First-principles data

Formula & System & Method & Remark & Result \\
\hline
Al substituting for Ni at the coincidence interface of Si-terminated NiSi2(111) with Ta-terminated WC-type TaN(0001) & one solute atom per 0.88 nm², matched at 7:12 surface cells, rotated by 10.9°, TaN strained by -1% and -1% & DFT-PBEsol & not checked against measurements; an idealized interface, with no sites tried inside the TaN & segregation energy at the most stable site, relative to a substitutional site in bulk NiSi2 (negative = favorable segregation) -1.30 eV \\
Mn substituting for Ni at the Σ11 (113)[1-10] symmetric tilt grain boundary in fluorite NiSi2 & substituting for Ni 1.9 Å from the boundary plane, one solute atom per 0.72 nm² & DFT-r2SCAN & not checked against measurements & impurity segregation energy with respect to a substitutional lattice site in bulk NiSi2 (negative if bound) 1.06 eV \\
substitutional P on the Si site at the NiSi2(111)/3C-SiC(111) coincidence interface (both sides Si-terminated) & solute on an Si site, 2.4 Å from the interface, 1.13 nm²/solute, 9:13 matched surface cells, rotated 13.9°, SiC strained by 2.9%/2.9% & DFT-r2SCAN & not checked against measurements; an idealized interface, with no sites tried inside the SiC & impurity segregation energy with respect to a substitutional lattice site in bulk NiSi2 (negative if bound) 0.03 eV \\
S substituting for Ni at the coincidence interface of Si-terminated NiSi2(111) with O-terminated α-quartz SiO2(0001) & A = 0.88 nm² per solute, coincidence lattice of 7:4 surface meshes, azimuthal rotation 19.1°, SiO2 strained by 2.4% and 2.4% & DFT-r2SCAN & not checked against measurements; an idealized interface, with no sites tried inside the SiO2; the partner has distorted; may depend strongly on the coverage; the solute relaxes over 1 Å off that site & segregation energy at the most stable site, relative to a substitutional site in bulk NiSi2 (negative = favorable segregation) -4.68 eV \\
P substituting for Si at the coincidence interface of Si-terminated NiSi2(111) with N-terminated TiN(111) & one solute atom per 0.88 nm², matched at 7:12 surface cells, rotated by 10.9°, TiN strained by -2.8% and -2.8% & RPBE & not checked against measurements; an idealized interface, with no sites tried inside the TiN & segregation energy at the most stable site, relative to a substitutional site in bulk NiSi2 (negative = favorable segregation) -0.63 eV \\